DFT results

Task: estimate the r2SCAN result for PbFeO(BO<sub>3</sub>) (Pnma, #62).
Answer: formation energy per atom -1.78 eV atom⁻¹

In experiments on LiH2PO4 (Pna21), the formation enthalpy is -1586.6 kJ/mol (298 K).
Task: estimate the r2SCAN+D4 result for LiH<sub>2</sub>PO<sub>4</sub> (P2/c, #13).
Answer: formation energy per atom -1.96 eV atom⁻¹

Q: What does r2SCAN give for Cs2Li4IrO6 (P-3m1)?
A: The formation energy per atom is -1.52 eV atom⁻¹.

Q: What does r2SCAN give for CoV<sub>2</sub>S<sub>4</sub> (C2/m, #12) (ISPIN = 1)?
A: The formation energy per atom is -0.93 eV atom⁻¹.

Q: What does r2SCAN+rVV10 give for TaSiICl<sub>7</sub> (P1, #1)?
A: The formation energy per atom is -1.40 eV atom⁻¹.

Task: estimate the r2SCAN+U result for Co<sub>2</sub>WCl<sub>7</sub> (P2/c, #13).
Answer: formation energy per atom -1.05 eV atom⁻¹

Task: estimate the r2SCAN result for ZnCrO4 (I41/amd).
Answer: formation energy per atom -1.68 eV atom⁻¹

Task: estimate the r2SCAN result for Li<sub>9</sub>Rh<sub>7</sub>B<sub>4</sub> (Cmmm, #65).
Answer: formation energy per atom -0.34 eV atom⁻¹

Q: What does r2SCAN give for Li<sub>3</sub>BeH<sub>5</sub> (Fm-3m, #225)?
A: The formation energy per atom is -0.34 eV atom⁻¹.

Task: estimate the r2SCAN result for Co<sub>2</sub>CuAl<sub>3</sub> (P-3m1, #164).
Answer: formation energy per atom -0.41 eV atom⁻¹

Q: What does r2SCAN+U give for spinel Ni2CoO4 (Fd-3m)?
A: The formation energy per atom is -1.13 eV atom⁻¹.

Task: estimate the HSE06 result for BaMgN<sub>2</sub>H<sub>2</sub> (I4/mcm, #140).
Answer: formation energy per atom -0.58 eV atom⁻¹

Q: What does LDA give for NbMn6P4 (P-6m2)?
A: The formation energy per atom is -0.65 eV atom⁻¹.

Q: What does r2SCAN+rVV10 give for AsF (P2<sub>1</sub>/m, #11)?
A: The formation energy per atom is -1.27 eV atom⁻¹.

Task: estimate the r2SCAN result for K<sub>3</sub>Bi<sub>2</sub>(PO<sub>4</sub>)<sub>3</sub> (P6<sub>3</sub>/m, #176).
Answer: formation energy per atom -2.21 eV atom⁻¹

Experimentally, MgWO4 (P2/c) has a formation enthalpy of -345.2 kcal/mol (298 K).
Q: What does r2SCAN give for MgWO4 (Cmcm)?
A: The formation energy per atom is -2.60 eV atom⁻¹.

Q: What does r2SCAN give for Er<sub>7</sub>P<sub>2</sub>Se<sub>6</sub> (Fm-3m, #225)?
A: The formation energy per atom is -2.08 eV atom⁻¹.

In experiments on PbS (Fm-3m), the formation enthalpy is -100 kJ/mol (298 K).
Task: estimate the PBE result for PbS (R3m).
Answer: formation energy per atom -0.45 eV atom⁻¹

Task: estimate the r2SCAN result for TiNb<sub>4</sub>Si<sub>3</sub> (I4/mcm, #140).
Answer: formation energy per atom -0.80 eV atom⁻¹

Task: estimate the r2SCAN+U result for OsVF<sub>8</sub> (C2/m, #12).
Answer: formation energy per atom -2.41 eV atom⁻¹

Q: What does r2SCAN give for Ni<sub>5</sub>Sb (C2/m, #12)?
A: The formation energy per atom is -0.02 eV atom⁻¹.

Task: estimate the r2SCAN result for ZrFe2Ir5 (I4/mmm).
Answer: formation energy per atom -0.45 eV atom⁻¹

Task: estimate the r2SCAN+rVV10 result for tetragonal K<sub>2</sub>TeBr<sub>6</sub>.
Answer: formation energy per atom -1.15 eV atom⁻¹

Task: estimate the r2SCAN+U result for double perovskite NiMn<sub>2</sub>ReO<sub>6</sub>.
Answer: formation energy per atom -1.76 eV atom⁻¹